DFT results

One fluorine atom captured by a single vacancy in platinum (space group Fm-3m, cubic) (vacancies in thermal equilibrium, HF and H2 partial pressures of 1 bar each, neglecting compound formation) was studied in r2SCAN (remark: not checked against measurements; run without spin, though r2SCAN would give the crystal moments), where its log10 of the solubility in F atoms per host atom (100 °C) equals -44.4, its log10 of the solubility in F atoms per host atom (400 °C) equals -26.2 and its log10 of the solubility in F atoms per host atom (800 °C) equals -17.6.

F at an interstitial site (F_i) in tantalum(III) nitride (space group P-6m2, hexagonal) (p(HF) = p(H2) = 1 bar, assuming no compound formation) was studied in r2SCAN (remark: not checked against measurements), where its log10 of the solubility in F atoms per host atom (100 °C) equals -55.1, its log10 of the solubility in F atoms per host atom (400 °C) equals -33.0 and its log10 of the solubility in F atoms per host atom (800 °C) equals -22.7.